DFT results

compound, functional, band offset VBM(film) − VBM(substrate) [eV], band offset CBM(film) − CBM(substrate) [eV]
wurtz-stannite Cu₂MgSiS₄(110)/tetragonal Ca₄As₂O(001) interface, r2SCAN+rVV10 with HSE06 band edges, -1.07, 0.173
hexagonal MgTe(11-20)/SiC(110) [F-43m] interface, r2SCAN+rVV10 with HSE06 band edges, 0.327, 1.22
tetragonal BiOCl(001)/orthorhombic InSbS₃(001) interface, r2SCAN+rVV10 with HSE06 band edges, -1.74, -0.526
"Amm2 KNbO3(010) on Fd-3m Si(110), fit 2", r2SCAN+rVV10 with HSE06 band edges, -3.10, -0.924